When tetragonal Cu2PS4 (I-42m) is calculated with r2SCAN, the formation energy is -0.33 eV/atom.
When a Be interstitial defect (Be(i)) in wurtzite CdS is calculated with a hydrogen-like model (on r2SCAN+rVV10's band mass) (remark: a hydrogen-like estimate), the min(ET − EV, EC − ET) for the deepest defect level in DD-RSH-CAM is 0.12 eV.